DFT results

AgTaI6 in C2/m
functional: PET-OMat-S+D3(BJ) (machine-learned potential)
volume: 35.9 Å³ per atom

Au<sub>6</sub>ZnGa in Pmmm
functional: LDA
density of states within about 0.4 eV of the Fermi level: 0.285 states/eV per atom

Mg<sub>3</sub>Cd<sub>3</sub>S<sub>4</sub>Se<sub>2</sub> in P3m1, -3% biaxial strain in the (0001) plane
functional: r²SCAN
volume: 24.3 Å³ per atom

NaAgC<sub>2</sub>N<sub>2</sub> in R-3m
functional: RS-DDH
onset of strong absorption (10 per μm): 5.101 eV
reflectance at 589 nm: 6.775 %
refractive index at 589 nm: 1.704
extinction coefficient at 589 nm: 0.000
refractive index at 193 nm: 1.484
extinction coefficient at 193 nm: 0.254

HgMgSeTe in P3m1
functional: SevenNet-0 (machine-learned potential)
formation energy: -0.59 eV per atom

ordered Ba<sub>0.5</sub>Sr<sub>0.5</sub>ZrO<sub>3</sub> in Amm2, -1% biaxial strain in the (100) plane
functional: mBJ
calculated smallest direct gap: 4.604 eV

ordered In<sub>0.4</sub>Al<sub>0.2</sub>Ga<sub>0.4</sub>P<sub>0.8</sub>As<sub>0.2</sub> in Cm, +2.4% uniaxial strain along [100], other dimensions held
functional: r²SCAN
hole mass (harmonic mean over directions): 0.220 m_e
energy relative to the unstrained cell: 5.809 meV/atom
uniaxial stress, positive in tension: 3.404 GPa

FePt<sub>2</sub>Zn in P4/mmm
functional: MACE-MPA-0 (machine-learned potential)
formation energy: -0.40 eV per atom

MgRh<sub>6</sub>Ni in C2/m
functional: PET-OMat-S (machine-learned potential)
shear modulus (Hill average): 101.2 GPa
Young's modulus (Hill average): 259.6 GPa
Poisson's ratio (Hill average): 0.282
longitudinal speed of sound in a polycrystal: 5.648 km/s
transverse speed of sound in a polycrystal: 3.113 km/s
elastic Debye temperature: 429.4 K

Nb<sub>6</sub>MnMg in Pm-3, -1.6% uniaxial strain along [111]
functional: PBEsol
remark: doubtful: the average over energy may be far from the value at the Fermi level itself, and can even change the other way
density of states within about 0.2 eV of the Fermi level: 0.736 states/eV per atom

HfPt<sub>2</sub>S<sub>2</sub>Se<sub>4</sub> in P3m1
functional: HSE12s
calculated smallest direct gap: 1.556 eV

Y<sub>6</sub>CuAuAl<sub>4</sub> in I4/mmm
functional: r²SCAN
formation energy: -0.49 eV per atom